HSE06 on r2SCAN geometries run on amorphous InGaZnO4 cooled from the melt at 270 K/ps, O atom (bonded to 3 In; 3.28 Å from the defect) at an O vacancy holding one H (charge +1; as H on metal; the missing O was bonded to 2 In and 1 Ga; nearest metals Ga at 1.9 Å, In at 2.1 Å, In at 2.5 Å, Ga at 3.5 Å and In at 3.5 Å) (remark: such values missed their lab check; a learned potential made the glass) finished: quadrupole coupling C_Q of ¹⁷O = 4.42 MHz